the gas-phase dissociative electron attachment e⁻ + HfCl3(NH3) → HfCl2(NH3)⁻ (as loosely held pieces) + Cl was studied in PBE0-D3(BJ)//ωB97X-D3(BJ) (remark: not checked against measurements), where its thermochemical threshold at 0 K equals 4.76 eV. Within RPBE//rev-vdW-DF2, the reaction Ir(MeCp)(cod)* → Ir(cod)* + (MeCp)* on Ir(111) precovered with 3.7 NH per nm² (1.61 nm² cell, cod: 1,5-cyclooctadiene) (remark: the layer has a lower arrangement that the search missed; the barrier may be too high, as the path starts above the reactants' lowest state; the search may have missed a lower arrangement of the layer; the saddle is mainly another motion than the bond's breaking; it binds differently on the clean surface; the clean surface's value is doubtful) is found to have a ΔΔE_TS (covered − clean, each vs. gas phase) of 0.59 eV. The ligand transfer F* + AlCl3 → Cl* + AlFCl2, which hands Cl to a top Hf atom (originally bonded to 5 F and 3 O) on fluorinated monoclinic HfO2(-111), with 18.3 F per nm² (1.31 nm² cell) was studied in rev-vdW-DF2//r2SCAN+rVV10 (remark: not checked against measurements; the starting site has a lower form; the surface is metastable, as it has a lower form), where its ΔE_min of the bound states found relative to the separated reactants equals -1.40 eV. Within rev-vdW-DF2, Al-terminated θ-CuAl₂(001) precovered with 3.3 dmap per nm², with CH₃ adsorbed (1.83 nm² cell, dmap: 1-dimethylamino-2-propoxide) (remark: this method missed its lab check on clean surfaces) is found to have an adsorption energy (negative values indicate binding) of -2.24 eV. Within ωB97X-D3(BJ), the reactant complex of the gas-phase ligand exchange MoHCp(CO)3 + Zn(C2H5)2 → Mo(C2H5)Cp(CO)3 + ZnH(C2H5) (singlet) is found to have a d(Zn–H) for the bond formed by the reaction of 2.25 angstrom and a Mayer bond order (MBO) of the Zn–H bond created during the reaction of 0.07. P on Ge's site next to interstitial O in zinc-blende SiGe (F-43m) (an ordered alloy, charge 0, spin 1/2, about Cs symmetry, nucleus: Ge with 4 Si at 2.40 to 2.41 Å, 7.86 Å from the atom with the most spin, mean of 4 alike) was studied in PBEsol on HSE06 geometries (remark: this charge is never the stable one; probably depends on the cell's size; sensitive to the k-mesh), where its N↑ − N↓ in the atom's Voronoi cell equals 0.008 electrons. Within ωB97M-V//r2SCAN+rVV10, the reaction YCl3(N2H4)* + 3 H* (on O) → Y vacancy holding 3 H + YCl3(N2H4)(g) at a top Y atom (originally bonded to 5 O) on bare (111) facet of bixbyite-structured Y₂O₃ (1.94 nm² cell) (remark: not checked against measurements; a state may be metastable) is found to have a desorption energy (E_des) of the etch product of 7.22 eV. A Sb atom (in ClSb; bonded to Cl, and to O of the surface) of the adsorbed product of the step O-SbCl2* + H → O-SbCl* + HCl (earlier: SbCl3 binds at O-H and loses Cl as HCl) on α-cristobalite SiO2(101) with 4.9 single silanols per nm² (coverage 0.61 per nm²) was studied in r2SCAN ΔSCF on r2SCAN+rVV10 geometries (remark: its lab check passed, but had no case like this; its calibration, in a metal, may not carry over; the product may have lower forms; less sure, as electrons probably drifted into a level that the hole pulls down; about the mean of a spin-split line), where its Sb 3d5/2 binding energy (referenced to the vacuum level of the adsorbate-free surface, calibrated to one measured line) equals 536.24 eV.